Q: What does PBEsol give for Cu2LuO4Sc in P-3m1?
A: The B0 is 140 GPa.

Q: What does HISS give for NiPdZn2 in P4/mmm?
A: The B0 is 154 GPa.

Task: estimate the PBEsol result for CdZnGaAl2 in I4mm.
Answer: B0 70 GPa

Q: What does PBEsol give for AlGa5N4P2 in P3m1?
A: The B0 is 134 GPa.

Task: estimate the PET-OMat-S (machine-learned potential) result for Mg2La3Sn in Cmmm.
Answer: B0 39 GPa

Task: estimate the HSE06+D3(BJ) result for Al2GaGe3P3S3 in P31m.
Answer: B0 43 GPa

Q: What does PBEsol give for Ti2W2CN in I-4m2?
A: The B0 is 235 GPa.

Task: estimate the MACE-MPA-0 (machine-learned potential) result for MoP4Ta2W in Pmm2.
Answer: B0 219 GPa

Task: estimate the HSE06 result for AgInMgPd in F-43m.
Answer: B0 95 GPa

Q: What does PBEsol give for Mn2V in I4/mmm?
A: The B0 is 275 GPa.

Q: What does PBEsol give for CuMnPtSc in F-43m?
A: The B0 is 137 GPa.

Task: estimate the PBEsol result for CsRb5Au2Br4 in C2/m.
Answer: B0 12 GPa

Q: What does PBEsol0 give for Bi4K3Mg4Rb in I4mm?
A: The B0 is 23 GPa.

Q: What does PBEsol give for Mg3Pt2Sc3 in P-62m?
A: The B0 is 84 GPa.

Q: What does HISS give for Au5Y in P-62m?
A: The B0 is 119 GPa.

Q: What does PBEsol give for MgZrRuRh in P4mm?
A: The B0 is 154 GPa.

Task: estimate the PBEsol result for Al2As2InP in Pm.
Answer: B0 71 GPa

Task: estimate the PBEsol result for TaNbBi2 in Pmm2.
Answer: B0 125 GPa

Task: estimate the PBEsol result for Al3Cu3Se8Si in P-4.
Answer: B0 59 GPa

Q: What does PBEsol give for GaInSSe in R3m?
A: The B0 is 52 GPa.

Q: What does LDA give for hcp Ir?
A: The B0 is 402 GPa.
In the lab, Ir (phase not stated) shows a bulk modulus of 355 GPa (298 K, isothermal).

Q: What does LDA give for As2Sr3 in P-3m1?
A: The B0 is 41 GPa.

Task: estimate the PBEsol result for CaCuGaSr in Amm2.
Answer: B0 32 GPa

Q: What does PBEsol give for Al2GaIn2Sb5 in R3m?
A: The B0 is 48 GPa.

Q: What does PBEsol give for In6NP5 in Pmm2?
A: The B0 is 72 GPa.

Q: What does PBEsol give for YW2B6 in P6/mmm?
A: The B0 is 276 GPa.

Task: estimate the PBEsol result for Pb2SSeSn2Te2 in P2/m.
Answer: B0 51 GPa

Task: estimate the PET-OMAD-S+D3(BJ) (machine-learned potential) result for Ba4SSe3 in Cmmm.
Answer: B0 44 GPa

Q: What does MACE-MPA-0 (machine-learned potential) give for LaCuIn in P63/mmc?
A: The B0 is 49 GPa.

Task: estimate the PBEsol result for InGa3Sb4 in Amm2.
Answer: B0 49 GPa

Task: estimate the HSE06 result for HfO3Zn in R3c.
Answer: B0 181 GPa

Task: estimate the PBEsol result for AgLi2Sn in F-43m.
Answer: B0 54 GPa